Simulation summary

At the r²SCAN level, SrIr$_2$P$_2$(0001) surface (#154) (terminated by P over SrIr and, on the other side, terminated by Ir over P) shows a mean surface energy γ of 1.46 J/m2 and a mean direction-averaged surface stress (tensile positive) of 0.6 N/m.
According to r²SCAN, BaMgZn$_2$Al(001) surface (#119) (terminated by Ba over Zn and, on the other side, terminated by Zn over MgAl) has a mean surface energy γ of 0.84 J/m2 and a mean direction-averaged surface stress (tensile positive) of 0.4 N/m.
At the r²SCAN level, La$_2$PtCu(001) surface (#26) (terminated by a half-occupied layer of La over La and Pt and, on the other side, terminated by a half-occupied layer of La over Cu) shows a mean surface energy γ of 1.08 J/m2 and a mean direction-averaged surface stress (tensile positive) of 1.1 N/m.
At the r²SCAN level, the (001) surface of Ca2Ir3Al9 (Cmcm) (ending in Ca2Al3 over 2 Al and, on the other side, ending in 2 Al over Al) shows a mean surface energy γ of 1.45 J/m2 and a mean direction-averaged surface stress (tensile positive) of 0.3 N/m.
At the r²SCAN level, MnCo$_2$Al$_3$(100) surface (#123) (terminated by MnCo$_2$ over 3 Al and, on the other side, terminated by 3 Al over MnCo$_2$) shows a mean surface energy γ of 2.45 J/m2 and a mean direction-averaged surface stress (tensile positive) of 1.9 N/m.
At the r²SCAN level, Sr$_2$NiPt$_3$Al$_4$(101) surface (#115) (terminated by 2 Sr over PtAl and, on the other side, terminated by NiAl over PtAl) shows a mean surface energy γ of 1.20 J/m2 and a mean direction-averaged surface stress (tensile positive) of 0.8 N/m.
At the r²SCAN level, Fe$_5$B$_3$(110) surface (#140) (terminated by 2 Fe over Fe$_2$B$_2$ and, on the other side, terminated by B over Fe$_4$B$_2$) shows a mean surface energy γ of 2.83 J/m2 and a mean direction-averaged surface stress (tensile positive) of 3.7 N/m.
At the r²SCAN level, ordered CuGa$_{0.75}$Al$_{0.25}$Se$_2$(001) surface (#1) (terminated by Cu over Se, Cu, Se and Al and, on the other side, terminated by Se over Ga, Se, Ga, Se, Cu, Se, Cu, Se and Ga) shows a mean surface energy γ of 0.46 J/m2 and a mean direction-averaged surface stress (tensile positive) of 0.1 N/m.